| formula | symmetry | case | theory | lowest zone-centre optic mode frequency (negative when imaginary) [cm-1] |
|---|---|---|---|---|
| BaCuMnO5Y | P4mm, No. 99 | - | CHGNet 0.3.0 (machine-learned potential) | 71.22 |
| YAl2GaN4 | I4/mmm | - | PET-OMAD-S (machine-learned potential) | -218.4 |
| CoGe2Pt3Si2 | Pm, No. 6 | - | MACE-MPA-0 (machine-learned potential) | 53.79 |
| MgSnN2 | P3m1 | -2% biaxial strain in the (0001) plane | DFT-PBE | 119.3 |